Computed values

According to rev-vdW-DF2, the surface reaction CCHCH(C)O_ads → CCHCHC_ads + O_ads on single-crystal Ir(211) (remark: this method missed its lab check) has an activation barrier relative to the adsorbed reactant of 0.44 eV. According to r2SCAN, the Bᵢ defect in beta-Si₃N₄ (remark: the spin is unsure; a lower state may be missing; the guest may have taken a host atom's site) has a number of unpaired electrons (q = +1) of 0.0, a number of unpaired electrons (q = 0) of 1 and a B local moment for q = 0 (PAW sphere) of 0.00 Bohr magnetons.